| Crystal | System | Method | Remark | Stable charge state at the VBM of In0.5Ga0.5As [e] | Stable charge state at the CBM of In0.5Ga0.5As [e] |
|---|---|---|---|---|---|
| As dangling bond (backed by one As, one Ga and one In) with O in place of the As near the interface of Al2O3 on As-terminated In0.5Ga0.5As(001) | d = 0.9 Å into In0.5Ga0.5As, interface 1: upper As-term. In0.5Ga0.5As(001)/Al2O3 | HSE06 | one site in one model; shallow levels aren't counted; includes a wider rearrangement of the stack | 0.00 | -2 |